First-principles data

We ran DFT-PBEsol on WTcO6 (P4/mmm) and found that its density is 5.870 g/cm³, its mean distance to the nearest neighbour is 1.869 Å, its lattice constant a is 5.326 Å, its lattice constant c is 3.768 Å and its mean distance from the W site to its 6 nearest neighbours is 1.898 Å.

We ran revPBE on Pd6GeSi5 (P4mm) and found that its density of states within about 0.4 eV of the Fermi level is 0.248 states/eV per atom.

We ran PET-OMat-S (machine-learned potential) on Co₉Mn₅ (P3m1) and found that its volume is 10 Å³ per atom.

We ran DFT-PBE on LiAgB₂Si₂ (P-3m1) (at 4.5 GPa) and found that its volume is 13 Å³ per atom.

We ran DFT-PBE on Ba₄SrZr₅O₁₅ (Cmmm) (remark: doubtful) and found that its hole mass (harmonic mean over directions) is 1.304 m_e.

When HfVCN (R3m) is calculated with PET-OMat-S (machine-learned potential), the formation energy is -1.0 eV per atom.

When L12 Ni₃Ge is calculated with DFT (LDA), the volume is 11 Å³ per atom.

We ran DFT-PBE on EuSrSeTe (R3m) (-3% strain applied along the [0001] axis) and found that its volume is 33 Å³ per atom.

We ran HSE06@PBE on PbHfO₂S (Pmm2) (at 8 GPa) and found that its computed smallest direct gap is 1.830 eV.

We ran PET-OMat-S (machine-learned potential) on TiSiC₂ (P3m1) and found that its volume is 12 Å³ per atom.

When GeSi7 (P-43m) is calculated with DFT (r2SCAN), the lattice constant a is 5.465 Å, the density is 2.739 g/cm³ and the mean distance to the nearest neighbour is 2.362 Å.

When Fe₂NiB (I-4) (ε_biax = +1.5% in the (001) plane) is calculated with DFT-PBEsol, the strain normal to the (001) plane is -0.976 %.